Computed values

r2SCAN+rVV10 gives Br2Cl2KNbO (space group C2, monoclinic) an absolute value of the nuclear quadrupole coupling constant of niobium of 102 MHz, a highest nuclear quadrupole resonance frequency of niobium of 17.0 MHz, a V_zz at the O nucleus of -1.79 ×10²¹ V/m², an EFG asymmetry parameter η at the O site of 0.38, an absolute value of the nuclear quadrupole coupling constant of oxygen of 1.11 MHz and a highest nuclear quadrupole resonance frequency of oxygen of 0.323 MHz.